orthorhombic Al2BiYO6 (Pmc21) by DD-RSH-CAM with spin-orbit coupling -> calculated VBM–CBM gap 4.7 eV
rhombohedral MgSb2I2 (R-3m), carriers: electrons by HSE06 with spin-orbit coupling where it matters, over all directions -> electron effective mass 0.36 mₑ